Calculated properties

crystal & symmetry & theory & remark & result \\
\hline
tetragonal LiMnO2 & I41/amd & HSE06 & - & calculated E$_{g}$^dir 3.42 eV \\
Co$_{3}$V(PO$_{4}$)$_{4}$ & Pm & HSE06 & - & calculated E$_{g}$^dir 1.63 eV \\
CsNaZnS2 & C2/c & HSE06 & - & calculated E$_{g}$^dir 3.66 eV; calculated energy gap including spin-orbit interaction 3.65 eV \\
GdCrS3 & Pnma & HSE06 & - & calculated E$_{g}$^dir 1.09 eV \\
InGaTiF$_{6}$ & C2 & HSE06 & - & calculated E$_{g}$^dir 2.99 eV; calculated energy gap including spin-orbit interaction 2.84 eV \\
K$_{3}$CeY$_{3}$Se$_{8}$ & R$\bar{3}$m & HSE06 & - & calculated E$_{g}$^dir 2.08 eV; calculated energy gap including spin-orbit interaction 1.80 eV; calculated minimum vertical band gap in the presence of SOC 1.89 eV \\
Na$_{3}$Dy$_{2}$HoS$_{6}$ & C2/m & HSE06 & 4f levels left out & calculated E$_{g}$^dir 3.60 eV \\
Li$_{4}$BiCuO$_{6}$ & C2 & HSE06 & - & calculated E$_{g}$^dir 2.97 eV; calculated energy gap including spin-orbit interaction 2.91 eV \\
C$_{15}$H$_{15}$NO$_{3}$S & P$\bar{1}$ & r2SCAN+rVV10 & - & calculated E$_{g}$^dir 4.00 eV \\
KCu(CO3)2 & R-3 & HSE06 & - & calculated E$_{g}$^dir 2.10 eV \\
Sr$_{5}$AgO$_{6}$ & C2/m & HSE06 & - & calculated E$_{g}$^dir 1.52 eV \\
Fr$_{2}$NbI$_{2}$Br$_{4}$ & I4/mmm & HSE06 & - & calculated E$_{g}$^dir 1.15 eV \\